When the transition state of the gas-phase protolysis SnCl4 + PH3 → Sn(PH2)Cl3 + HCl (singlet path) is calculated with ωB97X-D3(BJ), the H-Cl distance (forming bond) is 1.66 Å and the H-Cl Mayer bond order (forming bond) is 0.37. We ran ωB97X-D3(BJ) on the reactant complex (RC) of the protolysis NbCl$_{5}$(g) + CH$_{3}$CH$_{2}$OH(g) → Nb(CH$_{3}$CH$_{2}$O)Cl$_{4}$(g) + HCl(g) (singlet state) and found that its H-Cl distance (bond that the reaction forms) is 2.52 Å and its H-Cl Mayer bond order (bond that the reaction forms) is 0.00. When the transition state of the gas-phase protolysis SiHCl2F + HF → SiHClF2 + HCl (singlet path) is calculated with ωB97X-D3(BJ), the H-Cl distance (forming bond) is 1.68 Å and the H-Cl Mayer bond order (forming bond) is 0.35. When the MoH$_{2}$(O)Cl$_{2}$ + H$_{2}$ → MoH$_{3}$(O)Cl + HCl protolysis transition state in the gas phase (singlet-state reaction) is calculated with ωB97X-V, the H-Cl distance (forming bond) is 1.67 Å and the H-Cl Mayer bond order (forming bond) is 0.32. When the Ta(OH)$_{2}$Cl$_{3}$ + H$_{2}$O → Ta(OH)$_{3}$Cl$_{2}$ + HCl protolysis transition state in the gas phase (singlet-state reaction) is calculated with ωB97X-D3(BJ), the H-Cl distance (forming bond) is 1.39 Å and the H-Cl Mayer bond order (forming bond) is 0.73. When the reactant complex of the gas-phase protolysis ScCp2Cl + HCOOH → Sc(HCOO)Cp2 + HCl (singlet state) is calculated with ωB97X-D3(BJ), the H-Cl distance (bond that the reaction forms) is 1.94 Å and the H-Cl Mayer bond order (bond that the reaction forms) is 0.21. When the transition state for the protolysis reaction RhCl3 + HN(CH3)2 → Rh(N(CH3)2)Cl2 + HCl in the gas phase (reaction path with 2S+1 = 1) is calculated with ωB97X-D3(BJ), the H-Cl distance (forming bond) is 1.29 Å and the H-Cl Mayer bond order (forming bond) is 0.94. When the transition state of the gas-phase protolysis Ti(NH2)Cl3 + NH3 → Ti(NH2)2Cl2 + HCl (singlet path) is calculated with ωB97X-D3(BJ), the H-Cl distance (forming bond) is 1.48 Å and the H-Cl Mayer bond order (forming bond) is 0.63.